Simulation summary

CdPb₂Br₆ in P3m1 by rev-vdW-DF2 => formation energy -1.1 eV/atom
SnRu₂CaO₆ in R32 by revTPSS (remark: doubtful: it includes the strain energy of another functional's geometry) => formation energy -1.4 eV/atom
Si₃Ge₂ in R3̄m by r2SCAN+rVV10 (remark: doubtful: it includes the strain energy of another functional's geometry) => formation energy 0.7 eV/atom
CoSc₃C₄ in Immm by LDA => formation energy -0.6 eV/atom